First-principles data

Calculations on La3NiAl3Si2 (P-62m) with r²SCAN yield a La 5d orbital occupancy per atom of 2.3, a lanthanum 5d band centre (filled states only, Fermi level at zero) of -2.39 eV, a La 4f orbital occupancy per atom of 0.2, a lanthanum 4f band centre (filled states only, Fermi level at zero) of -1.72 eV, a Ni 3d orbital occupancy per atom of 8.8 and a nickel 3d band centre (filled states only, Fermi level at zero) of -2.06 eV.
With r²SCAN, we obtain for Rb2Cu(H2P2O7)2·2H2O (P-1) an elastic constant C24 of 5.2 GPa, an elastic constant C25 of 1.9 GPa, an elastic constant C26 of -1.8 GPa, an elastic constant C34 of 5.1 GPa, an elastic constant C35 of 4.7 GPa and an elastic constant C36 of 0.9 GPa.